First-principles data

[PBEsol] BaPt₂Al₂ in P4/nmm, (1 0 0)-oriented surface, 4.4 Å film: surface formation energy = 0.92 J/m2
[N12] Cd₂Hg₃Se₃Te₂ in Cm, Br_Se (site 3 of 3), 1 in 9: computed energy gap between occupied and unoccupied states = 0.000 eV
[HSE06] RbBeCl3 in Cmc21, (010) surface, 13.7 Å film: average nearest-neighbor distance ⟨d_NN⟩ = 2.278 Å, height difference between the highest and lowest nuclei in the film = 11.12 Å, shortest nearest-neighbor distance = 1.964 Å
[HISS] Zr5Sn3C in P63/mcm: density of electronic states g(E) within roughly 0.4 eV on either side of the Fermi level = 0.433 states/eV per atom
[PBEsol] Be₁₂Ti in I4/mmm, Hf_Ti, 1 in 4: ΔE_sub = -0.07 eV
[r2SCAN+SOC] Rh₅Pt₂ in I4/mmm, (1 0 0)-oriented surface, 6.7 Å film: density of electronic states g(E) within roughly 0.2 eV on either side of the Fermi level = 1.640 states/eV per atom
[MACE-MPA-0 (machine-learned potential)] MAX-phase Ti₂GaC, Hf_Ti, 1 in 16: ΔE_sub = 0.21 eV
[r2SCAN] HfZrS₂Te₂, neutral V_Zr in a sheet, 36-atom cell, from the pure elements: E_form = 7.01 eV
[HSE06] Hg₂Zn₆S₅Se₃ in R3m, neutral V_S (site 2 of 5), 48-atom cell: computed largest energy gap near the Fermi level = 0.904 eV, computed energy gap between occupied and unoccupied states = 0.904 eV
[r2SCAN] A15 Nb3Al in Pm-3n, Cd substituting for Al, 6.25% Cd: a = 5.191 Å, average distance from the impurity site to the 12 nearest atoms = 2.978 Å, ΔV/V (per-atom volumes) = 0.391 %
[rev-vdW-DF2] RuNi₃Al₄ in Cmmm, Au_Ru, 1 in 4 (remark: doubtful: it includes the strain energy of another functional's geometry): ΔE_sub = 1.05 eV
[HSE06+BSE] strontium metatantalate in C2/m: exciton binding energy (lowest direct state) = 1.077 eV, E_X (lowest bright state) = 4.684 eV, n at 589 nm including e–h interaction = 2.074